Simulation summary

With r²SCAN ΔSCF on r²SCAN+rVV10 geometries, we obtain for an F atom (bonded to Cl; accepting an H bond from O) of intact adsorbed ClF3 on hydroxylated wurtzite ZnO(0001) (5.6 bridging OH/nm²) (adsorbate coverage of 0.92 per nm²) (remark: its lab check passed, but had no case like this; the slab has an unscreened polarization field; partly dissociated, with a bond stretched by over 18%; the slab's own field lowers the top's lines by roughly 0.2 eV against the substrate's; at best metastable, as a reacted form is lower; a bond of the surface opens; less sure, as electrons probably drifted into a level that the hole pulls down) a F 1s binding energy (referenced to the vacuum level of the adsorbate-free surface, calibrated to one measured line) of 686.54 eV.
With HSE06 on r²SCAN geometries, we obtain for a Zn atom (neighbours O at 1.94, 1.95 and 2.01 Å; H at 1.61 Å; nearest metal Zn at 2.93 Å; 1.61 Å from the defect) at interstitial H (charge -1; as H on metal; nearest metals Zn at 1.6 Å, Ga at 1.7 Å, Ga at 3.1 Å, Zn at 3.2 Å and Zn at 3.4 Å) in amorphous gallium-zinc oxide (1:5 Ga:Zn) (remark: such values missed their lab check; a learned potential made the glass; usually not the lowest form at this charge) a C_Q (e²qQ/h) of ⁶⁷Zn of -10.4 MHz and a quadrupole asymmetry parameter η of 0.25.
Calculations on ZnO:Mn (P6₃mc) with [Mn] = 5.9×10²⁰ cm⁻³ (1.39% of Zn sites) (periodic dopants in charge state q = 0, undoped lattice parameters from r2SCAN, w/o SOC) with TASK on r²SCAN geometries (remark: not checked against measurements) yield a centroid of the majority-spin Mn d resonance in the valence band relative to E_VBM of -0.14 eV, a bottom of the majority-spin Mn d level in the valence band (above the valence band edge) of -0.22 eV, a maximum energy of the majority-spin Mn d level in the valence band, relative to the valence band maximum of -0.11 eV, a fractional occupation of the majority-channel Mn d level in the valence band of 100 % and a share on Mn of the majority-spin Mn d level in the valence band of 36 %.
Calculations on Sb at the N position in 2H-AlN (charge +3, spin 3/2, about C3v symmetry, nucleus: Sb with 4 Al at 2.54 to 2.55 Å, part of the defect and with the most spin) with HSE06 (remark: the ground state is unsure; the isotropic part lacks core polarization) yield a smallest-magnitude principal value of the ¹²¹Sb hyperfine tensor of 17.9 MHz, an intermediate-magnitude principal value of the ¹²¹Sb hyperfine tensor of 44.0 MHz and a largest-magnitude principal component of A(¹²¹Sb) of 44.0 MHz.
Calculations on the gas-phase reaction Al(CH3CH(CH3)O)(CH3)2 + SiCl(OSiH3)3 → Al(CH3CH(CH3)O)(CH3)Cl + Si(CH3)(OSiH3)3 (second reactant: a molecular model of a chloride; surface modeled: silica) with transition-state theory with Eckart tunneling on r²SCAN-D4//ωB97X-D3(BJ) (remark: not checked against measurements; the pair has a much lower bound form, so the molecule may stay on the site instead; another of the model's groups binds in the highest saddle, which may lie too low) yield a log10 rate constant (cm3 molecule-1 s-1, 100 °C, high-P limit) of -26.5, a log10 rate constant (cm3 molecule-1 s-1, 200 °C, high-P limit) of -24.8, a log10 rate constant (cm3 molecule-1 s-1, 300 °C, high-P limit) of -23.6 and a log10 rate constant (cm3 molecule-1 s-1, 400 °C, high-P limit) of -22.7.
With rev-vdW-DF2, we obtain for the reaction Sc(MeCp)3* → Sc(MeCp)2* + (MeCp)* on Al/Sc-terminated Al3Sc(111) precovered with 2.5 CH3CH(CH2)CH3 per nm² (2.03 nm² cell) (remark: this method missed its lab check on clean surfaces' barriers; the barrier may be too high, as the path starts above the reactants' lowest state; any barrier to entering the layer is left out; only an estimate, as no saddle converged) a transition-state energy referenced to the vapour-phase reactant of -0.24 eV.
With RPBE//r²SCAN+rVV10, we obtain for the etch step (*O)3Si(NH2) + H2O(g) → (*O)2Si(NH2)(OH) + *OH (H2O breaking the Si-O back bond) on α-cristobalite SiO2(101) with 4.9 single silanols per nm² (1.63 nm² cell) (remark: not checked against measurements) an energy of adsorption before reaction (negative = favourable) of -0.43 eV.
Calculations on the CHCHCH–NiSi(010) adsorption system (nickel/silicon surface termination, Miller indices in the b < a < c setting) with RPBE//rev-vdW-DF2 (remark: the same calculation in rev-vdW-DF2 missed its lab check) yield a formation energy ΔEf with respect to gaseous CH4 and H2 of 3.71 eV.
Calculations on the gas-phase silylation WO2Cl2 + Si2Cl6 → WO2(SiCl3)Cl + SiCl4 with transition-state theory with Eckart tunneling on PW6B95-D3(BJ)//ωB97X-D3(BJ) (remark: not checked against measurements) yield a log10 rate constant (cm3 molecule-1 s-1, 100 °C, high-P limit) of -45.7, a log10 rate constant (cm3 molecule-1 s-1, 200 °C, high-P limit) of -39.4, a log10 rate constant (cm3 molecule-1 s-1, 300 °C, high-P limit) of -35.3 and a log10 rate constant (cm3 molecule-1 s-1, 400 °C, high-P limit) of -32.3.
With HSE06-D3//r²SCAN+rVV10, we obtain for ZnEt2 adsorbed on fluorinated hexagonal La2O3(0001), with 15.0 F per nm² (molecularly adsorbed at 0.83 per nm²) (remark: not checked against measurements; one of several forms of this termination; the surface is metastable, as it has a lower form) a binding energy to the surface (negative if bound) of -0.81 eV.
Calculations on 2H-MoS2 (P63/mmc) with a substitutional Ti_Mo density of 7.7×10²⁰ cm⁻³ (4.17% of the Mo sublattice) (bulk layered structure, periodically repeated neutral impurities, r2SCAN+rVV10 lattice of the pure host, spin-orbit coupling not included) with LAK on r²SCAN+rVV10 geometries (remark: not checked against measurements; its carriers just fill a band of the ordered array, and might be free in a random alloy) yield a calculated lowest unoccupied minus highest occupied band energy in the doped supercell over the k-point set of 0.183 eV.
With RPBE on rescaled r²SCAN geometries, we obtain for a free-standing [2-1-10] NW (diameter 1.18 nm) of Pt2Al3 (space group P-3m1) (29 atoms per unit cell, composition Al17Pt12, T = 300 K, transport along the wire axis) (remark: not checked against measurements; partly reconstructed from the ideal cut) a ballistic conductance at E − EF = -0.2 eV of 6.84 G₀, a ballistic conductance at E − EF = -0.1 eV of 6.21 G₀, a ballistic conductance at E − EF = +0.1 eV of 5.54 G₀ and a ballistic conductance at E − EF = +0.2 eV of 6.04 G₀.
With r2SCAN, we obtain for interstitial P in α-Al2O3 (space group R-3c) (charge -1) a nearest-neighbor P–O distance of 1.63 angstrom, a P–O stretching force constant for the nearest O atom of 27.7 eV/Å², a nearest-neighbor P–Al distance of 2.10 angstrom, a P–Al stretching force constant for the nearest Al atom of 20.7 eV/Å², a phosphorus–aluminum separation for the 2nd to 3rd closest neighbouring aluminum atoms of 2.21 angstrom and a P–Al stretching force constant for the 2nd to 3rd nearest Al atoms of 12.3 eV/Å².
With RPBE on r²SCAN geometries, we obtain for Rh migration by the vacancy mechanism in HfN (space group Fm-3m) (on Hf's site, paired with a vacancy of Hf, rich limits set by the pure elements or spontaneous vacancies, ignoring other compounds) (remark: the same calculation in r2SCAN missed its lab check; diffusion in real samples may be far faster) a Q with thermal equilibrium vacancies (Hf-rich limit) of 3.38 eV and a Q with thermal equilibrium vacancies (N-rich limit) of 2.61 eV.
Calculations on SiH4(a) → SiH3(a) + H(a) on Si-terminated NbSi2(10-12) predosed to a coverage of 5.2 I atoms/nm² (periodic surface cell of 1.53 square nanometres) with optB88-vdW//rev-vdW-DF2 (remark: the same calculation in rev-vdW-DF2 missed its lab check on clean surfaces' barriers; the surface itself rearranges; the layer rearranges into a higher form than its reference, and a lower one may exist) yield a transition-state energy referenced to the vapour-phase reactant of -0.01 eV and a change in apparent activation energy relative to the clean surface, both measured from the gas phase of 0.62 eV.
With r²SCAN ΔSCF, we obtain for the complex formed by Nb at the Zr position and a missing O atom in monoclinic ZrO2 (charge +1, on the O site with 3 Zr at 2.05 to 2.16 Å, atom: Nb with 6 O at 1.90 to 2.31 Å, part of the defect) (remark: such values missed their lab check, which had only other elements) a Nb 3d BE shift referenced to the niobium-on-zirconium defect with charge +1 of -1.60 eV, an initial-state term of ΔEB(Nb 3d) (reference: Nb on the Zr site, defect charge +1) of -1.11 eV and a final-state component of the Nb 3d CLS (vs. Nb_Zr with q = +1) of -0.49 eV.
With rev-vdW-DF2, we obtain for the reaction of adsorbed MoF5 with adsorbed hydrogen to form adsorbed MoF4 and adsorbed HF on Mo/Si-terminated tetragonal MoSi2(110) (remark: this method puts whole depositions too far uphill) a reaction energy with each species adsorbed separately of 0.32 eV.
Calculations on the complex formed by Be at the Ga position and Se at the As position in zinc-blende GaAs (space group F-43m) (charge 0, C3v symmetry, local vibrational mode: the highest of 2, 2-fold degenerate) with RPBE at r²SCAN's lattice yield an ω_harm (64-site cell, 1 k-point) of 515 cm-1.
Calculations on Gd–Ge co-doped polar o-phase Hf0.5Zr0.5O2 (Pca2_1) with Gd on 6.25% and Ge on 3.12% of cation sites, compensated by vacancies on 1.56% of O sites (fully relaxed, single Zr15Hf14Gd2GeO63 SQS) with r2SCAN (remark: not checked against measurements) yield an arithmetic mean of the Voigt and Reuss bulk moduli of 197 GPa and a Hill-averaged shear modulus of 92 GPa.
Calculations on the reaction TiCl4 → TiCl3* + Cl* (dissociative adsorption) on non-crystalline InGaZnO4 with an adsorbate-free surface (computational cell spanning 1.16 nm^2) with r²SCAN+rVV10 (remark: one patch of a glass that a learned potential made) yield a pre-reaction HOMO level of the slab relative to E_vac of -7.24 eV, an E_LUMO of the slab vs. vacuum (before the step) of -5.32 eV and a change in outward dipole moment per cell from the initial surface to the transition state of -0.32 e Å.
Calculations on an H atom (of a hydroxyl; nearest O at 0.999 and 1.60 Å; its O has Zn at 1.91 Å (which has 5 O), In at 2.15 Å (6 O), In at 2.59 Å (6 O)) at interstitial H (charge -1; as a hydroxyl; nearest metals Zn at 2.3 Å, In at 2.4 Å, In at 2.5 Å, In at 3.0 Å and In at 3.2 Å) in amorphous phase of In-Ga-Zn-O with 3:1:1 cation stoichiometry with LAK on r²SCAN geometries (remark: such values missed their lab check, which had only other elements; a learned potential made the glass; it may ionize in a larger cell; metals trap two of the electrons, and in HSE06 such forms are almost never as stable as charge +1) yield a nuclear quadrupole coupling constant C_Q of ²H of 0.186 MHz and a quadrupole asymmetry parameter η of 0.09.
With HSE06 on r²SCAN+rVV10 geometries, we obtain for perovskite SrTiO3 with 2 Nd for Sr and 2 Al for Ti in 8 formula units (one quasi-random cell, stress-free) (remark: not checked against measurements; the frozen 4f shell biases this method) an E_form from 0.75 perovskite-type SrTiO3 and 0.25 perovskite-type NdAlO3 of 72.3 meV per formula unit.
Calculations on C at the O position in o-HfO2 (space group Pca21) (3-coordinate O site, mean O–Hf bond length 2.10 Å, spin-only moments 1 μB (charge +1) and 0 μB (charge 0), charge +1 in a higher-lying local minimum) with HISS + one-dimensional multiphonon theory with HSE06 coupling (remark: other routes probably dominate; depends on where the coupling is taken; such values missed their lab check badly, and real capture can be far faster) yield an electron capture cross-section σn at 300 K via direct multiphonon emission, defect charge q = +1 before capture of 1e-23 cm².
With PBEsol, we obtain for silver replacing tantalum at the pure edge (1/2)⟨111⟩ dislocation in Ta (space group Im-3m) (b = 1/2⟨111⟩, line direction ⟨112⟩, slip plane (110), defect spacing of 8.0 Å along the line) a shortest bond length of Ag at the dislocation core of 2.62 angstrom, a Löwdin atomic charge of Ag at the dislocation core of 0.68 e, a distance of the lowest-energy site from the dislocation core centre of 0.8 angstrom and an excess Voronoi volume of the lowest-energy site, evaluated in the undecorated dislocation core of -2.7 %.
With r²SCAN+rVV10//rev-vdW-DF2, we obtain for the loss of one H atom from adsorbed CH2CHCC to the Al/Ru-terminated RuAl(110) surface, leaving CHCHCC* and H* (remark: the same calculation in rev-vdW-DF2 missed its lab check; the slab's lower magnetic state isn't used) a reaction barrier measured from the adsorbed reactant of 0.22 eV.
With ωB97X-D3(BJ), we obtain for gaseous As(NEtMe)2(OH)⁺ (doublet, cation of: bis(ethylmethylamino)(hydroxy)arsine) a highest Hirshfeld spin population on one ethylmethylamido ligand of 0.93 and an unpaired spin population on the hydroxyl ligand from Hirshfeld analysis of 0.00.
With TASK on r²SCAN geometries, we obtain for Zn2SnO4 (P4122):Ta_Sn 25%, 3.1×10²¹ cm⁻³ (periodic dopants in charge state q = 0, undoped lattice parameters from r2SCAN, w/o SOC) (remark: the same calculation in HSE06 missed its lab check; the band is ill-defined, so it's taken as rigid; the Fermi level is uncertain; dopant states pin the Fermi level, so the carrier count is an estimate) a Fermi energy measured from the top of the valence band of 4.625 eV and a doping-induced increase in optical bandgap of 1.726 eV.
Calculations on vacancy-mediated migration of Ge in Ni2Si (space group Pnma) (at a Ni lattice site with a paired Ni vacancy, cell axes ordered b < a < c) with r2SCAN (remark: not checked against measurements; activation energies built on it missed their lab check) yield an Em along [010] of 1.18 eV, an upper-bound activation energy for migration in three dimensions of 1.32 eV and an E_saddle,max (solute hops) − E_min (solute–vacancy pair) of 1.18 eV.
With binary-encounter-Bethe (BEB) theory on Hartree-Fock orbitals with an ωB97M-V threshold, we obtain for gaseous MoO2H(iPr-amd) (name: (N,N'-diisopropylacetamidinato)hydridodioxomolybdenum) (remark: not checked against measurements) a maximum of the total ionization cross section σ_ion(E) for electron collisions of 29.3 Å² and an electron impact energy at maximum σ_ion of 82 eV.
Calculations on the etch step (*NH)(*O)SiF2 + HF(g) → (*NH)SiF3 + *OH (HF breaking the Si-O back bond; once the site has reacted with 1 HF) on amorphous Si2N2O with surface concentrations [NH2] = 1.7 nm⁻², [OH] = 3.4 nm⁻² and [NH] = 3.4 nm⁻² (at the Si initially bonded to F at 1.58 and 1.60 Å, O at 1.62 Å and N at 1.68 Å, breaking its 1.62 Å bond, 1.18 nm² cell) with HSE06-D3(BJ)//r²SCAN+rVV10 (remark: its edge-sharing tetrahedra may be unusually reactive; one patch of a glass that a learned potential made; one site of one small amorphous model; the surface is metastable, as it has a lower form) yield a calculated band gap of the thin slab with adsorbed products, including surface states of 5.25 eV.
Calculations on Mn at the Hf position in hafnon (HfSiO4) (N↑ − N↓ equivalent to 3 μB at q = 0 and 4 μB at q = -1) with HISS + one-dimensional multiphonon theory with HSE06 coupling (remark: from an extrapolated curve; other routes probably dominate; such values missed their lab check badly, and real capture can be far faster) yield a hole-capture cross section of the -1 charge state at 300 K, direct multiphonon process of 5.4e-19 cm².
With DD-PBE0 on HSE06 geometries, we obtain for the complex formed by Mg at the Si position and Sc at the Si position in 4H-SiC (4H polytype, charge -1, spin 1, on the hexagonal site of Si and the quasi-cubic site of Si, about C1 symmetry, nucleus: C with 2 Si at 1.80 to 1.81 Å, 1 Mg at 2.09 Å and 1 Sc at 2.10 Å, with the most spin) (remark: the ground state is unsure) an isotropic HFCC for ¹³C of 20.4 MHz, a dipolar part of the ¹³C hyperfine interaction, (A∥ − A_iso)/2 of 25.7 MHz and a Voronoi atomic spin population ρ of 0.561 electrons.